Calculated properties

Within DFT (PBEsol), a Zn-on-Cd substitution in zinc-blende cadmium(II) telluride (F-43m) (neutral) (remark: its small supercell probably lowers the symmetry; a lower structure may have been missed; this charge state may not be the stable one) is found to have a d(Zn–Te) for the 4 closest Te atoms of 2.66 Å and a radial force constant k$_r$ between Zn and each of its 4 nearest Te neighbours of 3.0 eV/Å².